Computed values

Crystal & Space group & experiment & Method & Remark & Result \\
\hline
TbTa4Fe10Al5 & I4/mmm & - & DFT-r2SCAN & 4f moments left out & highest magnetic moment on any atom 2.34 Bohr magnetons; saturation magnetization 0.00 T; magnitude of the spin polarization at the Fermi level 0.00 % \\
CoFe$_3$S$_4$ & P$\bar{4}$2m & - & DFT-r2SCAN & - & highest magnetic moment on any atom 3.00 Bohr magnetons; saturation magnetization 0.00 T \\
GdLu$_3$O$_6$ & Pm & - & DFT-r2SCAN & the magnetic order is undecided & highest magnetic moment on any atom 6.84 Bohr magnetons; saturation magnetization 0.21 T; FM stabilisation energy against the most favourable competing order -2 meV per magnetic atom \\
TiV$_2$Pt$_6$ & Immm & - & DFT-r2SCAN & - & highest magnetic moment on any atom 1.15 Bohr magnetons; saturation magnetization 0.00 T; magnitude of the spin polarization at the Fermi level 0.00 %; FM stabilisation energy against the most favourable competing order -49 meV per magnetic atom \\
Zn3MnO4 & I-42m & - & r2SCAN+U & - & highest magnetic moment on any atom 4.04 Bohr magnetons; saturation magnetization 0.00 T; FM stabilisation energy against the most favourable competing order -1 meV per magnetic atom \\
La$_5$Mo$_4$O$_{16}$ & P1 & - & r2SCAN+U & - & highest magnetic moment on any atom 1.65 Bohr magnetons; saturation magnetization 0.10 T; FM stabilisation energy against the most favourable competing order -15 meV per magnetic atom \\
CoNi$_4$Be$_8$ & R$\bar{3}$m & - & DFT-r2SCAN & the magnetic order is undecided & highest magnetic moment on any atom 0.32 Bohr magnetons; saturation magnetization 0.00 T; magnitude of the spin polarization at the Fermi level 0.00 %; FM stabilisation energy against the most favourable competing order -1 meV per magnetic atom \\
GdAu$_3$O$_6$ & P$\bar{3}$m1 & - & DFT-r2SCAN & the magnetic order is undecided & highest magnetic moment on any atom 6.86 Bohr magnetons; saturation magnetization 0.57 T; FM stabilisation energy against the most favourable competing order 0.0 meV per magnetic atom \\
Cu$_2$TiO$_4$ & Imma & - & r2SCAN+U & - & highest magnetic moment on any atom 0.69 Bohr magnetons; saturation magnetization 0.00 T; FM stabilisation energy against the most favourable competing order -26 meV per magnetic atom \\
TlCuF$_6$ & R$\bar{3}$ & - & r2SCAN+U & - & highest magnetic moment on any atom 1.23 Bohr magnetons; saturation magnetization 0.00 T; FM stabilisation energy against the most favourable competing order -4 meV per magnetic atom \\
MnCoSn & Cmcm & MnCoSn (Ni2In type, P63/mmc): saturation moment per atom 0.7 μB & DFT-r2SCAN & - & highest magnetic moment on any atom 3.67 Bohr magnetons; saturation magnetization 0.00 T; magnitude of the spin polarization at the Fermi level 0.00 %; FM stabilisation energy against the most favourable competing order -8 meV per magnetic atom \\
NiV2O6 & C2/m & - & r2SCAN+U & the magnetic order is undecided & highest magnetic moment on any atom 1.69 Bohr magnetons; saturation magnetization 0.00 T; FM stabilisation energy against the most favourable competing order 0.0 meV per magnetic atom \\
FeRh$_{15}$O$_{24}$ & Pc & - & r2SCAN+U & - & highest magnetic moment on any atom 3.88 Bohr magnetons; saturation magnetization 0.00 T; FM stabilisation energy against the most favourable competing order -43 meV per magnetic atom \\
CuPdPt$_2$O$_7$ & P$\bar{1}$ & - & r2SCAN+U & - & highest magnetic moment on any atom 0.65 Bohr magnetons; saturation magnetization 0.00 T; FM stabilisation energy against the most favourable competing order -8.8 meV per magnetic atom \\
cryolite-type Na$_3$MnF$_6$ & - & - & r2SCAN+U & the magnetic order is undecided & highest magnetic moment on any atom 3.29 Bohr magnetons; saturation magnetization 0.38 T; FM stabilisation energy against the most favourable competing order 0.0 meV per magnetic atom \\
Ca$_3$InO & Pm$\bar{3}$m & - & DFT-r2SCAN & - & highest magnetic moment on any atom 0.11 Bohr magnetons; saturation magnetization 0.03 T; magnitude of the spin polarization at the Fermi level 9 %; FM stabilisation energy against the most favourable competing order 8 meV per magnetic atom \\